DFT results

Task: estimate the PBEsol ΔSCF on r2SCAN+rVV10 geometries result for a surface Hf atom (bonded to 4 O, and to 2 F of the adsorbate; 0.9 Å below the adsorbate-free surface's top heavy atom) beside reacted NF3 (split into N (on O) and 3 × F (on Hf)) on HfO$_{2}$(001) (monoclinic, clean surface) (coverage 0.95 per nm²) (remark: its lab check passed, but had no case like this; the surface is metastable, as it has a lower form; other products may be lower; less sure for a transition metal in a compound).
Answer: Hf 4f7/2 CLS relative to the substrate component 0.31 eV